Simulation summary

| Crystal | Symmetry | System | Theory | Remark | Surface energy [J/m2] |
|---|---|---|---|---|---|
| orthorhombic Cs2PdP2 | Cmcm, orthorhombic | (350) slab | r2SCAN+rVV10 | perhaps lowered by a distortion | 0.51 |
| orthorhombic ordered Sn0.25Ge0.75B3 | Ima2, orthorhombic | (011) slab | r²SCAN | - | 1.90 |
| Cs2Si2Te2S3 | P213 | (110) surface | r2SCAN+rVV10 | - | 0.20 |
| hexagonal NaNbO2 | P63/mmc, hexagonal | (0001) slab | r²SCAN | may be polar | 1.92 |
| SrMg2Sb2 | P-3m1 | (0001) surface | r²SCAN | - | 0.56 |
| orthorhombic LiCoB4 | Pbam, orthorhombic | (101) slab | r²SCAN | - | 1.86 |
| monoclinic TiSi39C40 | Pm, monoclinic | (001) slab | r²SCAN | may be polar | 3.88 |
| trigonal CoPd2Be15 | P3m1, trigonal | (02-21) slab, spin-restricted | r²SCAN | - | 2.43 |
| beta-triboron silicide | - | (120) slab | r²SCAN | - | 2.15 |
| MnGe2O6 | P42/mnm | (100) surface | r²SCAN | - | 1.26 |
| trigonal InAl2BiSb2 | P3m1, trigonal | (0001) slab | r2SCAN+rVV10 | - | 0.68 |
| orthorhombic AcHO | Pnma, orthorhombic | (101) slab | r²SCAN | - | 0.79 |
| Ta5NbRe4 | P4/mmm | (111) surface | r²SCAN | - | 3.41 |
| monoclinic Tl2Ni2O7 | C2, monoclinic | (001) slab, spin-restricted | r2SCAN+U | may be polar | 1.34 |
| orthorhombic zinc germanium diphosphide | Pna21, orthorhombic | (010) slab | r²SCAN | - | 0.77 |
| orthorhombic LiBiTe2 | Fdd2, orthorhombic | (100) slab | r2SCAN+rVV10 | - | 0.35 |
| tetragonal Be4SiAs2Se3 | I-4m2, tetragonal | (100) slab | r²SCAN | - | 0.79 |
| BaSn7S8 | Cm | (001) surface | r2SCAN+rVV10 | - | 0.35 |
| rhombohedral Sc3InTe6 | R3, rhombohedral | (0001) slab | r²SCAN | - | 0.09 |
| trigonal Cu9Zn7Ga2 | P-31m, trigonal | (11-20) slab | r²SCAN | - | 1.29 |
| orthorhombic Sc3O4 | Cmmm, orthorhombic | (131) slab | r²SCAN | - | 1.13 |
| Zn2SiO4-III | Pnma | (011) surface | r²SCAN | - | 0.88 |
| orthorhombic ordered In0.5GaAl0.5BiSb | Fmm2, orthorhombic | (100) slab | r²SCAN | - | 0.47 |
| HgP2 | I4122 | (211) surface | r2SCAN+rVV10 | - | 0.57 |